First-principles data

Calculations on Te substituting for Se in Ti5Se4 in I4/m (1 in 12) with MVS yield a near-Fermi-level density of states (DOS, window half-width ≈ 0.4 eV) of 0.762 states/eV per atom.
Calculations on Cr on the Mo site (Cr$_{Mo}$) (site 2 of 3) in Mo$_{3}$VSe$_{3}$Te$_{5}$ in P3m1 (1 in 9) with rVV10 yield a near-Fermi-level density of states (DOS, window half-width ≈ 0.4 eV) of 0.242 states/eV per atom, a spin polarization around the Fermi energy of -1.80 %, a total spin magnetic moment of the cell of 2.628 Bohr magnetons and a max. atomic spin moment m$_{s}$ of 1.089 Bohr magnetons.
With r2SCAN, we obtain for Zn on the Ni site (Zn$_{Ni}$) in Ca$_{4}$Ni in R-3m (1 in 7) a near-Fermi-level density of states (DOS, window half-width ≈ 0.4 eV) of 0.749 states/eV per atom.
With LDA, we obtain for a neutral Ir vacancy in Cs2IrF6 in Fm-3m (36-atom cell) a near-Fermi-level density of states (DOS, window half-width ≈ 0.4 eV) of 1.253 states/eV per atom, a spin polarization around the Fermi energy of -25.93 %, a total spin magnetic moment of the cell of 5.823 Bohr magnetons and a max. atomic spin moment m$_{s}$ of 1.113 Bohr magnetons.
With r2SCAN, we obtain for Cd on the Ga site (Cd$_{Ga}$) in Ca$_{3}$Mg$_{2}$Ga in C2/m (1 in 6) a near-Fermi-level density of states (DOS, window half-width ≈ 0.4 eV) of 0.660 states/eV per atom.
With WC, we obtain for a neutral Mo-on-Zn antisite defect (Mo$_{Zn}$) in MoPd$_{6}$Zn in P4/mmm (32-atom cell) a near-Fermi-level density of states (DOS, window half-width ≈ 0.4 eV) of 0.822 states/eV per atom.
Calculations on HfSnS$_{2}$ in R-3m with HSE12s yield a near-Fermi-level density of states (DOS, window half-width ≈ 0.4 eV) of 0.393 states/eV per atom.
With PBEsol, we obtain for a neutral Pt vacancy (5-fold site) in Y2Pt3AuGa4 in P-4m2 (30-atom cell) a near-Fermi-level density of states (DOS, window half-width ≈ 0.4 eV) of 0.551 states/eV per atom.